{"formula": "gas-phase reaction Hf(CH3O)(MeCp)2(CH3) + cyclo[CH2SiH2CH2SiH2] → Hf(CH2SiH2CH2SiH2OCH3)(MeCp)2(CH3)", "case": "second reactant: a molecular model of a carbosilane ring of two Si; surface modeled: a low-k organosilicate", "xc": "ωB97X-D3(BJ)", "Hf-O distance (broken bond, in the product) [Å]": 4.98, "Hf-O Mayer bond order (broken bond, in the product)": 0.00, "Hf-C distance (new bond in the product) [Å]": 2.26, "Hf-C Mayer bond order (new bond in the product)": 0.93, "Si-O distance (new bond in the product) [Å]": 1.66, "Si-O Mayer bond order (new bond in the product)": 1.06}
{"formula": "third transition state in the aqueous cleavage of the Hf-O bond of HfF3-OSi(OH)3 (a cluster model of a silicate of Hf) by HCl", "case": "3 further explicit waters, etchant at 1 mol/L, its parts already together, a path on which the metal first binds the new group; at this point: Hf-O breaks", "xc": "B3LYP-D4/C-PCM", "Hf-O distance (bond to the leaving group) [Å]": 2.892, "magnitude of the imaginary frequency [cm-1]": 90}
{"formula": "first transition state in the aqueous cleavage of the Hf-O bond of HfF3-OSi(OH)3 (a cluster model of a silicate of Hf) by HF with H3O⁺", "case": "3 further explicit waters, etchant at 1 mol/L, its parts already together, a path on which the metal first binds the new group; at this point: Hf-F forms and H transfer", "xc": "B3LYP-D4/C-PCM", "Hf-O distance (bond to the leaving group) [Å]": 2.330, "magnitude of the imaginary frequency [cm-1]": 87, "Hf-F distance (forming bond) [Å]": 2.861, "angle between the forming bond and the bond to the leaving group [degrees]": 71}